Computed values

CdI2-type hafnium disulphide, isolated sheet, 2-layer by HSE06@PBE => E_vac − E_CBM 4.76 eV
AlCuTi2 (space group Pmmm, orthorhombic), neutral missing copper atom, 32-atom simulation cell, with respect to the elemental phases by PET-MAD-S 1.6 (machine-learned potential) => defect formation energy 2.07 eV